Q: What does Boltzmann equation in r²SCAN give for RaBrF (space group P4/nmm) (temperature: 300)?
A: The r2SCAN direction-averaged lattice thermal conductivity κL at 300 K is 2.12 W m⁻¹ K⁻¹.

Task: estimate the Boltzmann equation in r²SCAN result for Li₃VO₄ (lithium orthovanadate) (space group P6₃mc, hexagonal) (temperature: 300).
Answer: r2SCAN direction-averaged lattice thermal conductivity κL at 300 K 15.9 W m⁻¹ K⁻¹

Q: What does Boltzmann equation in r²SCAN give for ThAgAsO (space group P4/nmm) (temperature: 300)?
A: The r2SCAN direction-averaged lattice thermal conductivity κL at 300 K is 3.85 W m⁻¹ K⁻¹.

Q: What does Boltzmann equation in r²SCAN give for LiRaF3 (space group Pm-3m) (temperature: 300)?
A: The r2SCAN direction-averaged lattice thermal conductivity κL at 300 K is 2.64 W m⁻¹ K⁻¹.

Q: What does Boltzmann equation in r²SCAN give for ScAlO₃ (scandium aluminate) (space group R3m, rhombohedral) (temperature: 300)?
A: The r2SCAN direction-averaged lattice thermal conductivity κL at 300 K is 21.1 W m⁻¹ K⁻¹, the smallest principal value of the lattice thermal conductivity tensor at 300 K from the Boltzmann transport equation with r²SCAN is 18.57 W m⁻¹ K⁻¹, the lattice thermal conductivity anisotropy ratio κ_max/κ_min at 300 K (BTE, r2SCAN) is 1.21, the mean relative phonon linewidth at 300 K (BTE, r2SCAN) is 1.5 % and the ratio of coherence conductivity κc to total lattice thermal conductivity κL at 300 K (BTE with the r2SCAN functional) is 1 %.

Task: estimate the Boltzmann equation in r²SCAN result for rhombohedral perovskite lanthanum gallate (temperature: 300).
Answer: r2SCAN direction-averaged lattice thermal conductivity κL at 300 K 3.36 W m⁻¹ K⁻¹

Q: What does Boltzmann equation in r²SCAN give for Li₂WO₄ (lithium tungsten oxide) (space group R3̄, rhombohedral) (temperature: 300)?
A: The r2SCAN direction-averaged lattice thermal conductivity κL at 300 K is 3.4 W m⁻¹ K⁻¹, the smallest principal value of the lattice thermal conductivity tensor at 300 K from the Boltzmann transport equation with r²SCAN is 3.08 W m⁻¹ K⁻¹, the lattice thermal conductivity anisotropy ratio κ_max/κ_min at 300 K (BTE, r2SCAN) is 1.28, the mean relative phonon linewidth at 300 K (BTE, r2SCAN) is 2.1 % and the ratio of coherence conductivity κc to total lattice thermal conductivity κL at 300 K (BTE with the r2SCAN functional) is 12 %.

Task: estimate the Boltzmann equation in r²SCAN result for K₃NaMgCl₆ (space group R3̄c, rhombohedral) (temperature: 300).
Answer: r2SCAN direction-averaged lattice thermal conductivity κL at 300 K 0.76 W m⁻¹ K⁻¹, smallest principal value of the lattice thermal conductivity tensor at 300 K from the Boltzmann transport equation with r²SCAN 0.70 W m⁻¹ K⁻¹, lattice thermal conductivity anisotropy ratio κ_max/κ_min at 300 K (BTE, r2SCAN) 1.26, mean relative phonon linewidth at 300 K (BTE, r2SCAN) 5.9 % and ratio of coherence conductivity κc to total lattice thermal conductivity κL at 300 K (BTE with the r2SCAN functional) 33 %

Task: estimate the Boltzmann equation in r²SCAN result for double perovskite Ca₂ScSbO₆.
Answer: r2SCAN direction-averaged lattice thermal conductivity κL at 300 K 6.93 W m⁻¹ K⁻¹

Task: estimate the Boltzmann equation in r²SCAN result for Rh₂S₃ (rhodium sesquisulfide) (space group R3̄c, rhombohedral) (temperature: 300).
Answer: r2SCAN direction-averaged lattice thermal conductivity κL at 300 K 26.01 W m⁻¹ K⁻¹

Q: What does Boltzmann equation in r²SCAN give for 2H-copper scandium oxide (temperature: 300)?
A: The r2SCAN direction-averaged lattice thermal conductivity κL at 300 K is 23.9 W m⁻¹ K⁻¹.

Task: estimate the Boltzmann equation in r²SCAN result for 3R-AgRhO₂ (temperature: 300).
Answer: r2SCAN direction-averaged lattice thermal conductivity κL at 300 K 61.7 W m⁻¹ K⁻¹, smallest principal value of the lattice thermal conductivity tensor at 300 K from the Boltzmann transport equation with r²SCAN 39.20 W m⁻¹ K⁻¹, lattice thermal conductivity anisotropy ratio κ_max/κ_min at 300 K (BTE, r2SCAN) 1.86, mean relative phonon linewidth at 300 K (BTE, r2SCAN) 0.7 % and ratio of coherence conductivity κc to total lattice thermal conductivity κL at 300 K (BTE with the r2SCAN functional) 0.0 %

Q: What does Boltzmann equation in r²SCAN give for Y₂BeO₄ (space group Pnma, orthorhombic) (temperature: 300)?
A: The r2SCAN direction-averaged lattice thermal conductivity κL at 300 K is 3.6 W m⁻¹ K⁻¹, the smallest principal value of the lattice thermal conductivity tensor at 300 K from the Boltzmann transport equation with r²SCAN is 2.92 W m⁻¹ K⁻¹, the lattice thermal conductivity anisotropy ratio κ_max/κ_min at 300 K (BTE, r2SCAN) is 1.62, the mean relative phonon linewidth at 300 K (BTE, r2SCAN) is 4.9 % and the ratio of coherence conductivity κc to total lattice thermal conductivity κL at 300 K (BTE with the r2SCAN functional) is 15 %.

Task: estimate the Boltzmann equation in r²SCAN result for ZnMoN2 (space group P63mc) (temperature: 300).
Answer: r2SCAN direction-averaged lattice thermal conductivity κL at 300 K 18.4 W m⁻¹ K⁻¹, mean relative phonon linewidth at 300 K (BTE, r2SCAN) 1.4 % and ratio of coherence conductivity κc to total lattice thermal conductivity κL at 300 K (BTE with the r2SCAN functional) 1 %

Task: estimate the Boltzmann equation in r²SCAN result for Cs₄LuSc₃O₈ (space group P1, triclinic) (temperature: 300).
Answer: r2SCAN direction-averaged lattice thermal conductivity κL at 300 K 0.94 W m⁻¹ K⁻¹, smallest principal value of the lattice thermal conductivity tensor at 300 K from the Boltzmann transport equation with r²SCAN 0.84 W m⁻¹ K⁻¹, lattice thermal conductivity anisotropy ratio κ_max/κ_min at 300 K (BTE, r2SCAN) 1.25, mean relative phonon linewidth at 300 K (BTE, r2SCAN) 7.3 % and ratio of coherence conductivity κc to total lattice thermal conductivity κL at 300 K (BTE with the r2SCAN functional) 50 %

Task: estimate the Boltzmann equation in r²SCAN result for NaCaAs (space group F4̄3m, cubic) (temperature: 300).
Answer: r2SCAN direction-averaged lattice thermal conductivity κL at 300 K 7.4 W m⁻¹ K⁻¹, smallest principal value of the lattice thermal conductivity tensor at 300 K from the Boltzmann transport equation with r²SCAN 7.45 W m⁻¹ K⁻¹, lattice thermal conductivity anisotropy ratio κ_max/κ_min at 300 K (BTE, r2SCAN) 1.00, mean relative phonon linewidth at 300 K (BTE, r2SCAN) 1.2 % and ratio of coherence conductivity κc to total lattice thermal conductivity κL at 300 K (BTE with the r2SCAN functional) 2 %